DFT results

DFT (r2SCAN) run on Co4Rh [I4/m] finished: average formation energy E_f for a vacancy set = 1.55 eV
r2SCAN, from the Fermi surface run on Hf3Co8Cu [Cmcm] finished: average unscreened plasma frequency = 2.54 eV
r2SCAN+rVV10 run on MoSi2-type Au2Al finished: calculated energy gap = 0.00 eV; vs experimental value: Au2Al (phase not stated): band gap = 0 eV (metallic, no gap)
r2SCAN+rVV10, against HSE06's band edges run on MgCd3Te4 [Amm2], tin atom occupying a tellurium lattice site (Sn_Te) finished: donor level below the CBM = 1.26 eV, defect-related photoluminescence (PL) peak energy = 0.95 eV, classical carrier capture barrier ΔEb = 0.72 eV
DFT (r2SCAN) run on 4H-SiC [P63mc] (remark: no self-trapped carrier was found) finished: self-trapping energy EST of a hole = 0.00 eV
RPBE run on Y2O2(O2) [C2/m], compare: mixture finished: RPBE band gap = 3.69 eV
DFT (r2SCAN) run on Ir3Ge4 [C2/m] finished: modulus of rigidity (G) = 53 GPa, Young's modulus = 143 GPa
DFT (r2SCAN) run on (100)-oriented K2Zn5As4 surface [Cmcm] finished: IP = 2.93 eV
revTPSS run on L12 ScPt3 [Pm-3m] finished: magnetic moment = 0.00 μB per atom
r2SCAN+rVV10 run on ScRuH3 [Pm-3m] finished: modulus of rigidity (G) = 39.1 GPa, Young's modulus = 108 GPa
rev-vdW-DF2 run on TiS5 [Cmcm] finished: interlayer sliding barrier = 3.56 meV Å⁻², barrier height for layer gliding (at the higher-barrier gap where there are two) = 3.56 meV Å⁻²
r2SCAN+rVV10 run on MoAs2 [C2/m], no spin finished: calculated density = 8.10 g cm⁻³, atomization energy per atom = 4.34 eV atom⁻¹, total DOS at the Fermi energy = 0.306 per eV per atom
DFT (r2SCAN) run on MgZrN2 [R-3m] finished: calculated density = 5.21 g cm⁻³, energy relative to competing phases = 12 meV atom⁻¹, atomization energy per atom = 5.84 eV atom⁻¹
G₀W₀@r2SCAN run on Sr2As2O7 (strontium pyroarsenate) [C2/m] finished: bandgap calculated with G0W0 = 6.89 eV
r2SCANh run on BaMg15Se8S8 [Fmm2], no spin finished: V/N = 25.3 Å³ per atom
r2SCAN+rVV10 run on SrZnSe2 [P-4m2] finished: self-trapped hole (STH) level above Ev = 1.21 eV, self-trapping energy EST of a hole = 0.37 eV